Calculated properties

a-InGaZnO (In:Ga:Zn = 1:3:6), O atom (of a hydroxyl; neighbours Zn at 1.99 Å (which has 4 O), Zn at 2.01 Å (4 O), Zn at 2.04 Å (4 O); H at 0.971 Å; 0.97 Å from the defect) at interstitial H (charge +1; as a hydroxyl; nearest metals Zn at 2.5 Å, Zn at 2.5 Å, Zn at 2.6 Å, Ga at 3.1 Å and In at 3.6 Å), 1 eV broadening, energy scale calibrated to ZnO's measured peak by r2SCAN with half a core hole (remark: not checked against measurements; a learned potential made the glass; includes a lasting rearrangement of the glass) => σ_peak of the O K-edge absorption (single peak) 1.49 Mb
amorphous In-Ga oxide (In:Ga = 3:1), O atom (neighbours In at 2.10 Å (which has 4 O), In at 2.17 Å (4 O), In at 2.18 Å (6 O), In at 2.25 Å (7 O); 2.7 Å from the defect) at an O vacancy (charge 0; the missing O was bonded to 4 In; nearest metals In at 1.7 Å, In at 2.2 Å, In at 2.4 Å, In at 2.8 Å and In at 3.3 Å), 1 eV broadening, energy scale calibrated to ZnO's measured peak by LAK with a full core hole on r2SCAN geometries (remark: not checked against measurements; a learned potential made the glass; it may ionize in a larger cell) => absolute height of the 1st of 3 peaks in the oxygen K-edge absorption spectrum 0.98 Mb, oxygen K-edge photoabsorption cross section at peak 2 of 3 0.77 Mb, O K-edge XANES intensity at the top of peak 3 of 3 (as a cross section) 0.62 Mb
Ga-Zn-O in the amorphous phase (Ga:Zn at. ratio 1:1), O atom (neighbours Ga at 1.84 Å (which has 4 O), Zn at 1.90 Å (4 O), Zn at 1.92 Å (5 O)), defect-free, quenched sample 4, 1 eV broadening, energy scale calibrated to ZnO's measured peak by r2SCAN with a full core hole (remark: not checked against measurements; a learned potential made the glass) => absolute height of the 1st of 3 peaks in the oxygen K-edge absorption spectrum 1.11 Mb, oxygen K-edge photoabsorption cross section at peak 2 of 3 1.17 Mb, O K-edge XANES intensity at the top of peak 3 of 3 (as a cross section) 0.46 Mb
In-Zn-O in the amorphous phase (In:Zn at. ratio 1:2), O atom (neighbours Zn at 2.05 Å (which has 5 O), Zn at 2.08 Å (4 O), Zn at 2.09 Å (4 O), Zn at 2.11 Å (5 O), Zn at 2.36 Å (6 O)), defect-free, quenched sample 3, 1 eV broadening, energy scale calibrated to ZnO's measured peak by LAK with a full core hole on r2SCAN geometries (remark: not checked against measurements; a learned potential made the glass) => absolute height of the 1st of 3 peaks in the oxygen K-edge absorption spectrum 1.43 Mb, oxygen K-edge photoabsorption cross section at peak 2 of 3 0.61 Mb, O K-edge XANES intensity at the top of peak 3 of 3 (as a cross section) 0.37 Mb
amorphous InGaZnO4 of low density (5.24 g/cm³), O atom (neighbours Ga at 1.92 Å (which has 3 O), Zn at 1.93 Å (3 O), Zn at 1.94 Å (4 O), Zn at 2.08 Å (4 O); 2.83 Å from the defect) at an O vacancy (charge 0; the missing O was bonded to 2 Ga and 1 Zn; nearest metals Ga at 1.5 Å, Ga at 1.6 Å, Zn at 1.9 Å, Zn at 3.1 Å and Ga at 3.7 Å), 1 eV broadening, energy scale calibrated to ZnO's measured peak by r2SCAN with a full core hole (remark: not checked against measurements; a learned potential made the glass) => absolute height of the 1st of 4 peaks in the oxygen K-edge absorption spectrum 1.18 Mb, oxygen K-edge photoabsorption cross section at peak 2 of 4 0.84 Mb, O K-edge XANES intensity at the top of peak 3 of 4 (as a cross section) 0.62 Mb, O K-edge absorption cross section at the 4th of 4 peaks 0.47 Mb
a-InGaZnO (In:Ga:Zn = 1:2:1), O atom (of a hydroxyl; neighbours Ga at 1.87 Å (which has 4 O), Ga at 1.89 Å (5 O); H at 1.016 Å; 1.02 Å from the defect) at interstitial H (charge +1; as a hydroxyl; nearest metals Ga at 2.3 Å, Ga at 2.6 Å, In at 2.7 Å, Ga at 2.8 Å and In at 3.0 Å), 1 eV broadening, energy scale calibrated to ZnO's measured peak by r2SCAN with half a core hole (remark: not checked against measurements; a learned potential made the glass) => absolute height of the 1st of 3 peaks in the oxygen K-edge absorption spectrum 1.34 Mb, oxygen K-edge photoabsorption cross section at peak 2 of 3 1.43 Mb, O K-edge XANES intensity at the top of peak 3 of 3 (as a cross section) 0.48 Mb
In2O3 (amorphous), O atom (neighbours In at 2.12 Å (which has 5 O), In at 2.14 Å (6 O), In at 2.22 Å (5 O), In at 2.28 Å (6 O)), defect-free, quenched sample 7, 1 eV broadening, energy scale calibrated to ZnO's measured peak by r2SCAN with a full core hole (remark: not checked against measurements; a learned potential made the glass) => absolute height of the 1st of 2 peaks in the oxygen K-edge absorption spectrum 1.36 Mb, oxygen K-edge photoabsorption cross section at peak 2 of 2 0.81 Mb
amorphous In-Ga oxide (In:Ga = 1:5), O atom (neighbours Ga at 1.87 Å (which has 4 O), Ga at 1.88 Å (4 O), Ga at 1.90 Å (4 O)), defect-free, quenched sample 3, rearranged to a lower form, 1 eV broadening, energy scale calibrated to ZnO's measured peak by LAK with a full core hole on r2SCAN geometries (remark: not checked against measurements; a learned potential made the glass) => absolute height of the 1st of 3 peaks in the oxygen K-edge absorption spectrum 1.13 Mb, oxygen K-edge photoabsorption cross section at peak 2 of 3 1.12 Mb, O K-edge XANES intensity at the top of peak 3 of 3 (as a cross section) 1.01 Mb
amorphous In-Ga-Zn oxide (In:Ga:Zn = 3:1:1), O atom (neighbours In at 2.09 Å (which has 6 O), In at 2.12 Å (6 O), In at 2.15 Å (6 O)), defect-free, quenched sample 5, 1 eV broadening, energy scale calibrated to ZnO's measured peak by LAK with a full core hole on r2SCAN geometries (remark: not checked against measurements; a learned potential made the glass) => absolute height of the 1st of 2 peaks in the oxygen K-edge absorption spectrum 1.04 Mb, oxygen K-edge photoabsorption cross section at peak 2 of 2 0.89 Mb
a-InGaZnO (In:Ga:Zn = 1:4:1), O atom (of a hydroxyl; neighbours Ga at 1.91 Å (which has 4 O), Ga at 1.93 Å (5 O); H at 0.983 Å; 0.98 Å from the defect) at interstitial H (charge +1; as a hydroxyl; nearest metals Ga at 2.4 Å, Ga at 2.4 Å, Ga at 2.8 Å, Zn at 2.9 Å and Ga at 3.0 Å), 1 eV broadening, energy scale calibrated to ZnO's measured peak by r2SCAN with half a core hole (remark: not checked against measurements; a learned potential made the glass) => σ_peak of the O K-edge absorption (single peak) 1.56 Mb
amorphous Ga-Zn oxide (Ga:Zn = 1:5), O atom (neighbours Zn at 1.89 Å (which has 4 O), Ga at 1.90 Å (5 O), Zn at 1.94 Å (4 O); 3.5 Å from the defect) at an O vacancy (charge 0; the missing O was bonded to 1 Ga and 3 Zn; nearest metals Zn at 1.6 Å, Ga at 1.6 Å, Zn at 2.4 Å, Zn at 2.4 Å and Ga at 3.2 Å), 1 eV broadening, energy scale calibrated to ZnO's measured peak by r2SCAN with half a core hole (remark: not checked against measurements; a learned potential made the glass) => absolute height of the 1st of 4 peaks in the oxygen K-edge absorption spectrum 0.88 Mb, oxygen K-edge photoabsorption cross section at peak 2 of 4 0.92 Mb, O K-edge XANES intensity at the top of peak 3 of 4 (as a cross section) 0.60 Mb, O K-edge absorption cross section at the 4th of 4 peaks 0.48 Mb
a-InGaZnO (In:Ga:Zn = 2:1:3), O atom (neighbours In at 2.12 Å (which has 6 O), In at 2.13 Å (6 O), In at 2.21 Å (6 O), In at 2.26 Å (6 O)), defect-free, quenched sample 7, 1 eV broadening, energy scale calibrated to ZnO's measured peak by r2SCAN with a full core hole (remark: not checked against measurements; a learned potential made the glass) => absolute height of the 1st of 3 peaks in the oxygen K-edge absorption spectrum 1.22 Mb, oxygen K-edge photoabsorption cross section at peak 2 of 3 0.84 Mb, O K-edge XANES intensity at the top of peak 3 of 3 (as a cross section) 0.71 Mb
amorphous In-Zn oxide (In:Zn = 5:1), O atom (of a hydroxyl; neighbours In at 2.12 Å (which has 5 O), In at 2.21 Å (6 O); H at 0.993 Å; 0.99 Å from the defect) at interstitial H (charge +1; as a hydroxyl; nearest metals In at 2.6 Å, In at 2.7 Å, In at 2.8 Å, In at 2.9 Å and In at 3.1 Å), 1 eV broadening, energy scale calibrated to ZnO's measured peak by LAK with a full core hole on r2SCAN geometries (remark: not checked against measurements; a learned potential made the glass) => absolute height of the 1st of 2 peaks in the oxygen K-edge absorption spectrum 0.70 Mb, oxygen K-edge photoabsorption cross section at peak 2 of 2 1.32 Mb
Ga-Zn-O in the amorphous phase (Ga:Zn at. ratio 5:1), O atom (neighbours Ga at 1.84 Å (which has 4 O), Ga at 1.86 Å (4 O), Ga at 2.16 Å (5 O), Zn at 2.29 Å (5 O)), defect-free, quenched sample 2, 1 eV broadening, energy scale calibrated to ZnO's measured peak by r2SCAN with a full core hole (remark: not checked against measurements; a learned potential made the glass) => absolute height of the 1st of 2 peaks in the oxygen K-edge absorption spectrum 1.24 Mb, oxygen K-edge photoabsorption cross section at peak 2 of 2 0.54 Mb
a-InGaZnO (In:Ga:Zn = 1:3:2), O atom (neighbours Zn at 1.93 Å (which has 4 O), Zn at 1.98 Å (4 O), Zn at 1.99 Å (4 O), Zn at 2.00 Å (4 O)), defect-free, quenched sample 7, 1 eV broadening, energy scale calibrated to ZnO's measured peak by LAK with a full core hole on r2SCAN geometries (remark: not checked against measurements; a learned potential made the glass) => absolute height of the 1st of 3 peaks in the oxygen K-edge absorption spectrum 0.92 Mb, oxygen K-edge photoabsorption cross section at peak 2 of 3 1.25 Mb, O K-edge XANES intensity at the top of peak 3 of 3 (as a cross section) 0.38 Mb
In-Ga-O in the amorphous phase (In:Ga at. ratio 2:1), O atom (neighbours Ga at 1.80 Å (which has 4 O), In at 2.07 Å (5 O), In at 2.32 Å (5 O)), defect-free, quenched sample 3, 1 eV broadening, energy scale calibrated to ZnO's measured peak by r2SCAN with a full core hole (remark: not checked against measurements; a learned potential made the glass) => absolute height of the 1st of 4 peaks in the oxygen K-edge absorption spectrum 0.81 Mb, oxygen K-edge photoabsorption cross section at peak 2 of 4 0.79 Mb, O K-edge XANES intensity at the top of peak 3 of 4 (as a cross section) 0.84 Mb, O K-edge absorption cross section at the 4th of 4 peaks 0.45 Mb
In-Zn-O in the amorphous phase (In:Zn at. ratio 1:3), O atom (neighbours Zn at 2.01 Å (which has 4 O), Zn at 2.05 Å (4 O), Zn at 2.06 Å (4 O), In at 2.18 Å (5 O)), defect-free, quenched sample 5, 1 eV broadening, energy scale calibrated to ZnO's measured peak by LAK with a full core hole on r2SCAN geometries (remark: not checked against measurements; a learned potential made the glass) => absolute height of the 1st of 3 peaks in the oxygen K-edge absorption spectrum 1.13 Mb, oxygen K-edge photoabsorption cross section at peak 2 of 3 0.63 Mb, O K-edge XANES intensity at the top of peak 3 of 3 (as a cross section) 0.45 Mb
In-Zn-O in the amorphous phase (In:Zn at. ratio 2:1), O atom (neighbours In at 2.09 Å (which has 5 O), In at 2.15 Å (6 O), In at 2.18 Å (5 O), In at 2.31 Å (6 O); 2.48 Å from the defect) at an O vacancy (charge +2; the missing O was bonded to 4 In; nearest metals In at 2.1 Å, In at 2.3 Å, In at 2.5 Å, In at 2.6 Å and In at 3.3 Å), 1 eV broadening, energy scale calibrated to ZnO's measured peak by r2SCAN with a full core hole (remark: not checked against measurements; a learned potential made the glass) => absolute height of the 1st of 3 peaks in the oxygen K-edge absorption spectrum 0.94 Mb, oxygen K-edge photoabsorption cross section at peak 2 of 3 0.64 Mb, O K-edge XANES intensity at the top of peak 3 of 3 (as a cross section) 0.84 Mb
amorphous In-Ga-Zn oxide (In:Ga:Zn = 3:2:1), O atom (neighbours Ga at 1.79 Å (which has 4 O), Zn at 2.01 Å (5 O), In at 2.06 Å (5 O)), defect-free, quenched sample 6, 1 eV broadening, energy scale calibrated to ZnO's measured peak by r2SCAN with half a core hole (remark: not checked against measurements; a learned potential made the glass) => absolute height of the 1st of 3 peaks in the oxygen K-edge absorption spectrum 0.91 Mb, oxygen K-edge photoabsorption cross section at peak 2 of 3 1.09 Mb, O K-edge XANES intensity at the top of peak 3 of 3 (as a cross section) 0.46 Mb
amorphous Ga2O3, O atom (neighbours Ga at 1.84 Å (which has 4 O), Ga at 1.91 Å (4 O), Ga at 2.01 Å (3 O); 2.95 Å from the defect) at an O vacancy (charge 0; the missing O was bonded to 3 Ga; nearest metals Ga at 1.4 Å, Ga at 1.5 Å, Ga at 2.3 Å, Ga at 3.3 Å and Ga at 3.3 Å), 1 eV broadening, energy scale calibrated to ZnO's measured peak by r2SCAN with half a core hole (remark: not checked against measurements; a learned potential made the glass) => absolute height of the 1st of 3 peaks in the oxygen K-edge absorption spectrum 1.50 Mb, oxygen K-edge photoabsorption cross section at peak 2 of 3 0.98 Mb, O K-edge XANES intensity at the top of peak 3 of 3 (as a cross section) 0.92 Mb
In-Ga-O in the amorphous phase (In:Ga at. ratio 1:2), O atom (neighbours Ga at 1.89 Å (which has 5 O), Ga at 2.07 Å (5 O), In at 2.09 Å (5 O), In at 2.22 Å (6 O); 3.97 Å from the defect) at an O vacancy (charge +2; the missing O was bonded to 2 In and 1 Ga; nearest metals Ga at 2.1 Å, In at 2.4 Å, In at 2.7 Å, Ga at 3.0 Å and Ga at 3.4 Å), 1 eV broadening, energy scale calibrated to ZnO's measured peak by LAK with a full core hole on r2SCAN geometries (remark: not checked against measurements; a learned potential made the glass) => absolute height of the 1st of 4 peaks in the oxygen K-edge absorption spectrum 1.09 Mb, oxygen K-edge photoabsorption cross section at peak 2 of 4 0.73 Mb, O K-edge XANES intensity at the top of peak 3 of 4 (as a cross section) 0.72 Mb, O K-edge absorption cross section at the 4th of 4 peaks 0.43 Mb
In-Zn-O in the amorphous phase (In:Zn at. ratio 1:5), O atom (neighbours Zn at 1.95 Å (which has 4 O), Zn at 1.98 Å (4 O), In at 2.13 Å (5 O), In at 2.28 Å (5 O); 2.48 Å from the defect) at an O vacancy (charge 0; the missing O was bonded to 2 In and 2 Zn; nearest metals Zn at 1.7 Å, In at 1.9 Å, In at 2.3 Å, Zn at 2.3 Å and Zn at 2.9 Å), 1 eV broadening, energy scale calibrated to ZnO's measured peak by r2SCAN with a full core hole (remark: not checked against measurements; a learned potential made the glass; it may ionize in a larger cell) => absolute height of the 1st of 2 peaks in the oxygen K-edge absorption spectrum 1.08 Mb, oxygen K-edge photoabsorption cross section at peak 2 of 2 0.45 Mb
Ga-Zn-O in the amorphous phase (Ga:Zn at. ratio 1:2), O atom (neighbours Zn at 1.95 Å (which has 4 O), Zn at 1.98 Å (3 O), Ga at 2.00 Å (4 O), Zn at 2.10 Å (4 O); 2.28 Å from the defect) at an O vacancy (charge 0; the missing O was bonded to 2 Ga and 2 Zn; nearest metals Ga at 1.5 Å, Zn at 1.5 Å, Ga at 1.9 Å, Zn at 2.9 Å and Ga at 3.5 Å), 1 eV broadening, energy scale calibrated to ZnO's measured peak by r2SCAN with a full core hole (remark: not checked against measurements; a learned potential made the glass) => absolute height of the 1st of 4 peaks in the oxygen K-edge absorption spectrum 0.68 Mb, oxygen K-edge photoabsorption cross section at peak 2 of 4 1.05 Mb, O K-edge XANES intensity at the top of peak 3 of 4 (as a cross section) 0.58 Mb, O K-edge absorption cross section at the 4th of 4 peaks 0.49 Mb
amorphous In-Ga-Zn oxide (In:Ga:Zn = 3:1:2), O atom (of a hydroxyl; neighbours In at 2.21 Å (which has 5 O), In at 2.26 Å (6 O), In at 2.37 Å (6 O); H at 0.966 Å; 0.97 Å from the defect) at interstitial H (charge +1; as a hydroxyl; nearest metals Ga at 2.7 Å, In at 2.8 Å, In at 2.8 Å, In at 2.8 Å and Zn at 2.9 Å), 1 eV broadening, energy scale calibrated to ZnO's measured peak by r2SCAN with a full core hole (remark: not checked against measurements; a learned potential made the glass; includes a lasting rearrangement of the glass) => absolute height of the 1st of 4 peaks in the oxygen K-edge absorption spectrum 1.37 Mb, oxygen K-edge photoabsorption cross section at peak 2 of 4 0.72 Mb, O K-edge XANES intensity at the top of peak 3 of 4 (as a cross section) 0.57 Mb, O K-edge absorption cross section at the 4th of 4 peaks 0.42 Mb
Ga-Zn-O in the amorphous phase (Ga:Zn at. ratio 2:1), O atom (neighbours Ga at 1.88 Å (which has 4 O), Ga at 1.93 Å (5 O), Zn at 1.94 Å (4 O)), defect-free, quenched sample 6, 1 eV broadening, energy scale calibrated to ZnO's measured peak by LAK with a full core hole on r2SCAN geometries (remark: not checked against measurements; a learned potential made the glass) => absolute height of the 1st of 3 peaks in the oxygen K-edge absorption spectrum 1.20 Mb, oxygen K-edge photoabsorption cross section at peak 2 of 3 0.67 Mb, O K-edge XANES intensity at the top of peak 3 of 3 (as a cross section) 0.84 Mb
a-InGaZnO (In:Ga:Zn = 5:1:6), O atom (neighbours In at 2.05 Å (which has 5 O), In at 2.07 Å (6 O), In at 2.08 Å (5 O)), defect-free, quenched sample 5, 1 eV broadening, energy scale calibrated to ZnO's measured peak by r2SCAN with a full core hole (remark: not checked against measurements; a learned potential made the glass) => absolute height of the 1st of 4 peaks in the oxygen K-edge absorption spectrum 0.81 Mb, oxygen K-edge photoabsorption cross section at peak 2 of 4 0.73 Mb, O K-edge XANES intensity at the top of peak 3 of 4 (as a cross section) 0.66 Mb, O K-edge absorption cross section at the 4th of 4 peaks 0.67 Mb
a-InGaZnO (In:Ga:Zn = 1:1:4), O atom (neighbours Zn at 1.88 Å (which has 3 O), Zn at 1.99 Å (4 O), In at 2.22 Å (5 O), In at 2.39 Å (6 O); 2.98 Å from the defect) at an O vacancy (charge +2; the missing O was bonded to 1 Ga and 2 Zn; nearest metals Zn at 2.1 Å, Zn at 2.3 Å, Ga at 2.9 Å, Zn at 3.1 Å and Zn at 3.2 Å), 1 eV broadening, energy scale calibrated to ZnO's measured peak by LAK with a full core hole on r2SCAN geometries (remark: not checked against measurements; a learned potential made the glass) => absolute height of the 1st of 3 peaks in the oxygen K-edge absorption spectrum 1.07 Mb, oxygen K-edge photoabsorption cross section at peak 2 of 3 0.73 Mb, O K-edge XANES intensity at the top of peak 3 of 3 (as a cross section) 0.36 Mb
amorphous In-Ga-Zn oxide (In:Ga:Zn = 2:3:1), O atom (neighbours Ga at 1.85 Å (which has 5 O), Ga at 2.08 Å (5 O), In at 2.22 Å (6 O)), defect-free, quenched sample 6, 1 eV broadening, energy scale calibrated to ZnO's measured peak by r2SCAN with a full core hole (remark: not checked against measurements; a learned potential made the glass) => absolute height of the 1st of 3 peaks in the oxygen K-edge absorption spectrum 0.75 Mb, oxygen K-edge photoabsorption cross section at peak 2 of 3 0.80 Mb, O K-edge XANES intensity at the top of peak 3 of 3 (as a cross section) 0.78 Mb
a-InGaZnO (In:Ga:Zn = 10:1:1), O atom (neighbours In at 2.14 Å (which has 5 O), In at 2.15 Å (5 O), In at 2.17 Å (7 O), In at 2.18 Å (6 O)), defect-free, quenched sample 6, rearranged to a lower form, 1 eV broadening, energy scale calibrated to ZnO's measured peak by LAK with a full core hole on r2SCAN geometries (remark: not checked against measurements; a learned potential made the glass) => absolute height of the 1st of 2 peaks in the oxygen K-edge absorption spectrum 1.33 Mb, oxygen K-edge photoabsorption cross section at peak 2 of 2 0.67 Mb
a-InGaZnO (In:Ga:Zn = 5:1:3), mean spectrum of 8 random O atoms, defect-free, quenched sample 5, 1 eV broadening, energy scale calibrated to ZnO's measured peak by r2SCAN with half a core hole (remark: not checked against measurements; a learned potential made the glass) => σ_peak of the O K-edge absorption (single peak) 0.95 Mb
a-InGaZnO (In:Ga:Zn = 2:1:1), O atom (neighbours Ga at 1.92 Å (which has 3 O), In at 2.15 Å (5 O), In at 2.23 Å (6 O), In at 2.39 Å (6 O); 3.2 Å from the defect) at an O vacancy (charge 0; the missing O was bonded to 1 In, 1 Ga and 1 Zn; nearest metals Ga at 1.5 Å, In at 1.9 Å, Zn at 2.5 Å, Ga at 3.4 Å and Zn at 3.5 Å), 1 eV broadening, energy scale calibrated to ZnO's measured peak by r2SCAN with a full core hole (remark: not checked against measurements; a learned potential made the glass) => absolute height of the 1st of 3 peaks in the oxygen K-edge absorption spectrum 0.84 Mb, oxygen K-edge photoabsorption cross section at peak 2 of 3 1.14 Mb, O K-edge XANES intensity at the top of peak 3 of 3 (as a cross section) 0.34 Mb